Calculated properties

HfZr$_{2}$Si$_{3}$O$_{12}$ [P2] | PBEsol | harmonic average of the effective mass of holes over crystal directions: 2.415 m_e | ΔE$_{mix}$ vs. P2 HfSiO$_{4}$ and P2 ZrSiO$_{4}$: -0.865 meV atom⁻¹
Al$_{3}$Ta$_{3}$N$_{8}$ [Pm], V$_\text{Al}^{0}$ center (site 3 of 3), 42-atom supercell | vdW-DF | total spin moment m$_{s}$ of the cell: 3 μB | highest spin magnetic moment among all atomic sites: 0.739 μB
ordered Ta$_{0.75}$Nb$_{0.25}$ [Fm$\bar{3}$m], Nb$_\text{Ta}^{0}$ center (next to 4 Nb and 4 Ta), Nb-rich limit, 32-atom supercell | PBEsol | formation energy E$_{f}$: 0.0 eV
ordered Ge$_{0.5}$Si$_{0.5}$O$_{2}$ [Cc], (010) slab, 4.4-Å-thick slab | HSE06@PBE | calculated minimum vertical band gap: 6.136 eV
LaLuO$_{3}$ [P3m1], (11$\bar{2}$0) slab, 5.6-Å-thick slab | PBE | EA: 1.5 eV
ScB$_{3}$O$_{6}$ [C2] | PBE | lattice constant a: 6.101 Å | unit-cell edge length b: 5.985 Å | c-axis lattice parameter: 6.533 Å
ordered Mg$_{0.75}$Cd$_{0.25}$O [C2/m], (010) slab, 6.2-Å-thick slab | PBE | EA: 3.8 eV
ordered Sn$_{0.5}$Ge$_{0.5}$ [P$\bar{3}$m1], P$_\text{Ge}$ center (next to 1 Ge and 3 Sn), 25% P doping | r²SCAN | D(E) averaged from about 0.4 eV below to about 0.4 eV above E$_{F}$: 0.190 states/eV per atom
HfSnO4 [I41/amd] | vdW-DF-cx (remark: doubtful: it includes the strain energy of another functional's geometry) | formation energy from the elements: -2.5 eV per atom
GeAsSe, Ga substituting for Ge (site 2 of 2) in a sheet, 1 in 8 | HSE03 | calculated widest gap in the density of states around E$_{F}$: 2.266 eV | calculated energy separation between the highest filled and lowest empty states: 0.166 eV | highest spin magnetic moment among all atomic sites: 0.151 μB
β-Ga$_{2}$Se$_{3}$, Ge$_\text{Ga}$ center (site 1 of 2), 8.33% Ge doping | MS2 (remark: doubtful: the moment doesn't fit the electron count, so bands are partly filled on this k-mesh) | total spin moment m$_{s}$ of the cell: 0.890 μB | highest spin magnetic moment among all atomic sites: 0.112 μB
WCrSi$_{4}$ [C2/m], Co$_\text{Cr}$ center, 1 out of 6 | PBEsol | lattice constant a: 8.264 Å | unit-cell edge length b: 3.160 Å | c-axis lattice parameter: 6.225 Å | average of the 10 shortest interatomic distances from the doping site: 2.535 Å | atomic volume change ΔΩ/Ω$_{0}$: 0.004 %